Calculated properties

Crystal	Space group	Case	Functional	Remark	Result
process H2O2 + Ge(SiH3)(OSiH3)3 → H2O + Ge(OSiH3)4 in the aqueous phase	-	1 molar in pure water, molecules treated as undissociated, explicit solvent omitted	ωB97M-V/SMD//B3LYP-D4	checked against only a few measurements	change in Gibbs energy on reaction at 25 °C -431.9 kJ/mol; electronic reaction energy ΔE -444.8 kJ/mol
clean Si(001)-2×1, with one Sn atom in the nearest like top site that isn't bonded to the site	-	reaction SiH2Cl2(g) → SiHCl2* + H* (dissociative adsorption) at the two atoms of one dimer (bare Si and bare Si), 2.36 nm² cell	rev-vdW-DF2//r2SCAN+rVV10	r2SCAN+rVV10 missed its lab check on barriers	surface reaction barrier from the adsorbed reactant, E_act 0.37 eV; transition state energy with respect to the isolated reactants -0.15 eV; backward reaction barrier 2.00 eV; max(E_j − E_i) over all states i and later states j of the reaction path 0.37 eV
gas-phase reaction PtMe2(PMe3)2 → PtMe(PMe3)2 + Me	-	-	a collision-limit estimate on ωB97M(2)//PBE0-D3(BJ)	not checked against measurements	upper limit of log10 k∞ (k∞ in s⁻¹) at 200 °C -12.4; upper limit of log10 k∞ (k∞ in s⁻¹) at 300 °C -6.8; upper limit of log10 k∞ (k∞ in s⁻¹) at 400 °C -2.9
the gas-phase ion-pair formation e⁻ + Ta(NEtMe)2 → Ta(NEtMe)⁻ + NEtMe⁺ (rearranged) + e⁻	-	-	PBE0-D3(BJ)//ωB97X-D3(BJ)	not checked against measurements	thermochemical reaction threshold ΔE(0 K) 8.90 eV
dissociative electron ionisation of an isolated OsO3F2 molecule into OsO2F2⁺, atomic oxygen and 2 outgoing electrons	-	-	ωB97M-V//ωB97X-D3(BJ)	not checked against measurements	thermochemical reaction threshold ΔE(0 K) 13.65 eV
1T-hafnium disulfide	-	Mo interstitial, chemical potentials referenced to the elemental phases	rev-vdW-DF2 with HSE06 band edges	a lower state may be missing; not checked against measurements	formation energy ΔE_f with the Fermi level at the center of the bandgap 0.09 eV; defect charge state q (E_F at midgap) 2 e
corundum (alumina)	-	pair made of a H interstitial and Ge incorporated on the Al sublattice, charge -1, C3 symmetry, atom: the defect's H, with 1 Ge and 1 Al as neighbours	r2SCAN	-	highest single-atom vibrational wavenumber with all other atoms frozen 2556 cm-1; ν̃_E (intermediate-stiffness axis, all other atoms fixed) 1162 cm-1; ν̃_E (softest axis, all other atoms fixed) 1160 cm-1
amorphous In-Ga-Zn oxide (In:Ga:Zn = 3:1:1)	-	O atom (neighbours Ga at 1.81 Å (which has 4 O), In at 2.08 Å (6 O), In at 2.17 Å (5 O)), defect-free, quenched sample 4, 1 eV broadening, energy scale calibrated to ZnO's measured peak	r2SCAN with a full core hole	such values missed their lab check; a learned potential made the glass	O K-edge onset energy (σ = 0.25 Mb) 531.56 eV; normalized first moment of the O K-edge XAS spectrum over 528–548 eV 538.53 eV; O K-edge NEXAFS peak position (1st of 4) 532.9 eV; energy of the 2nd of 4 maxima in the oxygen K-edge X-ray absorption spectrum 537.6 eV; E_peak (O K-edge absorption, peak 3 of 4) 539.7 eV; O K-edge NEXAFS peak position (4th of 4) 542.1 eV
La⁻ formation from gaseous La(NH2) by electron attachment with loss of neutral NH2	-	-	ωB97M-V//ωB97X-D3(BJ)	not checked against measurements; an atom's spin-orbit lowering may be too small	thermochemical reaction threshold ΔE(0 K) 3.85 eV
clean (110) facet of W	-	reaction Mo(NtBu)2(NMe2)2 → Mo(NtBu)(NMe2)2* + NtBu* (Mo(NtBu)2(NMe2)2 = bis(tert-butylimido)bis(dimethylamido)molybdenum) at a full inhibitor layer of butanethiol (bound by BuSH → C4H9* + S* + ½ H2; 2.7 per nm²), lateral cell area 1.48 nm², under 10 Pa of gas	transition-state theory on r2SCAN+rVV10	not checked against measurements; from a constrained structure, not a true saddle; the inhibitors move aside, over an unknown barrier; with estimated vibrations	log10 of the frequency factor for reaction of the adsorbed molecule in s⁻¹ at 250 °C 9.2; log10(k/s⁻¹) from the adsorbed state at 250 °C -12.3
CH3CH2CH3(ads) on Rh(211)	-	-	rev-vdW-DF2	this method missed its lab check	adsorbate binding energy (negative = attractive) -0.52 eV; reaction energy of formation from gaseous CH4 and gaseous H2 0.81 eV
wurtzite ZnO	P63mc	Sb on Zn's site, charge +2, spin 1/2, about C3v symmetry, nucleus: Zn with 4 O at 1.93 to 2.11 Å, 3.31 Å from the atom with the most spin, mean of 3 alike	r2SCAN on HSE06 geometries	this charge is never the stable one	C_Q(⁶⁷Zn) 25.6 MHz; spin density integrated over the atom's Voronoi cell 0.003 electrons